Computed values

We ran r2SCAN on SZn [P3m1] (biaxial ε_∥ = -0.5%, (10-10) plane) and found that its lowest optical phonon frequency at Γ (imaginary shown as negative) is 33.58 cm^-1.